First-principles data

r2SCAN meta-GGA run on HfPbSi2O7 (space group C2) finished: shortest Si–O distance = 1.62 Å, shortest Hf–O distance = 2.04 Å, shortest Pb–O distance = 2.39 Å
r2SCAN meta-GGA run on Ir2MgLaGe2 (space group P-3m1) finished: shortest Ir–Ge distance = 2.50 Å, shortest Mg–Ir distance = 2.84 Å, shortest La–Ge distance = 3.30 Å
r2SCAN meta-GGA run on TiCrCuSe4 (space group Imma) finished: shortest Cu–Se distance = 2.37 Å, shortest Cr–Se distance = 2.55 Å, shortest Ti–Se distance = 2.56 Å
r2SCAN meta-GGA run on AgCo3La3 (space group P6_3/m) finished: NN Co–Co separation = 2.35 Å, shortest La–Co distance = 2.77 Å, shortest La–Ag distance = 3.38 Å
r2SCAN+rVV10 run on La4InTe3 (space group I4/mmm) finished: shortest La–In distance = 3.23 Å, shortest La–Te distance = 3.24 Å
r2SCAN+U run on Ni5VO10B2 (space group Pmc2_1) finished: shortest B–O distance = 1.37 Å, shortest Ni–O distance = 1.91 Å, shortest V–O distance = 1.92 Å
r2SCAN meta-GGA run on Ir2CoY2 (space group Immm) finished: shortest Co–Ir distance = 2.52 Å, shortest Y–Ir distance = 2.93 Å
r2SCAN meta-GGA run on CaEu2B2O6 (space group C2/m) finished: shortest B–O distance = 1.37 Å, shortest Ca–O distance = 2.30 Å, shortest Eu–O distance = 2.59 Å
r2SCAN meta-GGA run on Cu2Pd5Sc (space group Pbam) finished: shortest Sc–Pd distance = 2.65 Å, shortest Pd–Cu distance = 2.66 Å
r2SCAN meta-GGA run on PtPd3Ti2 (space group Cmmm) finished: shortest Ti–Pd distance = 2.71 Å, shortest Ti–Pt distance = 2.72 Å, NN Pd–Pd separation = 2.74 Å
r2SCAN meta-GGA run on TaHfLaN3 (space group P2_1/m) finished: shortest Ta–N distance = 2.15 Å, shortest Hf–N distance = 2.26 Å, shortest La–N distance = 2.50 Å
r2SCAN+rVV10 run on AlHCl4 (space group C2/c) finished: shortest H–Cl distance = 1.56 Å, shortest Al–Cl distance = 2.30 Å
r2SCAN+rVV10 run on ordered Cs0.25Rb0.75Cl (space group Cmmm) finished: shortest Rb–Cl distance = 3.25 Å, shortest Cs–Cl distance = 3.40 Å
r2SCAN meta-GGA run on RhMn2Cr (space group P4/mmm) finished: shortest Cr–Mn distance = 2.62 Å, shortest Mn–Rh distance = 2.63 Å
r2SCAN meta-GGA run on NaPtIrO6 (space group P-31c) finished: shortest Ir–O distance = 1.92 Å, shortest Pt–O distance = 1.97 Å, shortest Na–O distance = 2.42 Å
r2SCAN meta-GGA run on AgNi3Y4 (space group Pmm2) finished: NN Ni–Ni separation = 2.63 Å, shortest Ni–Ag distance = 2.70 Å, shortest Y–Ni distance = 2.76 Å